Calculated properties

Crystal  Symmetry  Functional  Result
Ti3Rh2Cu  P-3m1, #164  DFT-PBEsol  volume per atom 14.4 Å^3/atom
MnPt14Sn  P4/mmm, #123  MACE-MPA-0 (machine-learned potential)  lowest optical phonon frequency at Γ (imaginary shown as negative) 57.99 cm-1